When BaReF6 (R-3m) is calculated with r2SCAN (on a learned potential's structures, which DFT didn't relax again where its forces were small, with any size correction from that potential's own relaxations) (remark: here with no correction for the supercell's size), the fluorine vacancy migration energy for three-dimensional diffusion is 0.38 eV.
When PrCeF$_6$ (P321) (ion: F, by: vacancy, directions: 3) is calculated with r2SCAN (on a learned potential's structures, which DFT didn't relax again where its forces were small, with any size correction from that potential's own relaxations) (remark: here with no correction for the supercell's size), the fluorine vacancy migration energy for three-dimensional diffusion is 0.20 eV.